First-principles data

weberite Na2CuInF7; r2SCAN; volume per atom: 12.9 Å^3/atom
Ba2Au3Sb [Fmmm]; r2SCAN; R(450 nm): 40 %; R(550 nm): 40 %; R(633 nm): 50 %; R(650 nm): 51 %
PdCuAu [Cmcm]; r2SCAN; dNN(Cu–Cu): 2.40 Å; Cu–Au nearest-neighbor distance: 2.56 Å; Pd–Cu nearest-neighbor distance: 2.67 Å
MgSnO3 [I4/mcm]; r2SCAN+SOC; VB spin splitting: 0.00 meV; α (VB spin splitting): 0.00 eV Å; conduction-electron spin splitting: 0.00 meV; spin-splitting parameter α of the conduction band: 0.00 eV Å
Cs3TbAc2Se6 [C2/m]; r2SCAN+rVV10; Tb–Se nearest-neighbor distance: 2.93 Å; Ac–Se nearest-neighbor distance: 3.11 Å; Cs–Se nearest-neighbor distance: 3.58 Å
La8SiBi5 [I-4]; r2SCAN+rVV10; Fermi-level DOS including spin-orbit effects: 0.79 per eV per atom
PtCuIn4 [P4/mmm]; r2SCAN; real relative permittivity (n² − k²) at 633 nm: -8.0; ε″(633 nm): 15
β-MoSi2 [P6222]; r2SCAN; electric field gradient Vzz at Mo: -3.28 ×10²¹ V/m²; Mo quadrupolar asymmetry parameter ηQ: 0.17; absolute value of eQV_zz/h at the molybdenum nucleus: 1.74 MHz; highest zero-field quadrupole resonance frequency of the Mo nuclei: 0.520 MHz; electric field gradient Vzz at Si: -1.59 ×10²¹ V/m²; Si quadrupolar asymmetry parameter ηQ: 0.83
Rb3Na(TeO3)2 [P-3m1]; r2SCAN+SOC; VB spin splitting: 0.00 meV; α (VB spin splitting): 0.00 eV Å; conduction-electron spin splitting: 0.00 meV; spin-splitting parameter α of the conduction band: 0.00 eV Å
C16H20NiO10 [P-1]; r2SCAN+rVV10; band-gap shift per unit pressure: -81.7 meV/GPa; calculated slope of Eg versus the natural logarithm of volume: 1.52 eV; bulk modulus: 18.6 GPa
Bi2CdNpO8 [Cmmm]; r2SCAN; electric field gradient Vzz at Bi: -20.4 ×10²¹ V/m²; Bi quadrupolar asymmetry parameter ηQ: 0.01; absolute value of eQV_zz/h at the bismuth nucleus: 208 MHz; highest zero-field quadrupole resonance frequency of the Bi nuclei: 34.7 MHz; electric field gradient Vzz at Cd: -12.1 ×10²¹ V/m²; Cd quadrupolar asymmetry parameter ηQ: 0.80
Ba2Ag2Au [Amm2]; r2SCAN; E_form: -0.43 eV atom⁻¹
CoGa2GeO6 [C2/c]; r2SCAN+U shifted to the HSE06 gap; index of refraction at 5° to the a-axis for a wavelength of 589 nm: 1.93; n (E ∥ b, λ = 589 nm): 1.96; refractive index approximately perpendicular to (001) at a wavelength of 589 nm: 1.96
CrNiSi [Pnma]; r2SCAN; E_form: -0.42 eV atom⁻¹
CaYPd2In4 [Amm2]; r2SCAN; ε2 at 0.5 eV excluding the intraband (Drude) term: 54; ε2 at 0.75 eV excluding the intraband (Drude) term: 38; ε2 at 1 eV excluding the intraband (Drude) term: 30; ε2 at 1.25 eV excluding the intraband (Drude) term: 24; ε2 at 1.5 eV excluding the intraband (Drude) term: 19; ε2 at 2 eV excluding the intraband (Drude) term: 17
BaCaCuF6 [Imma]; r2SCAN; net spin moment: 0.00 μ_B/atom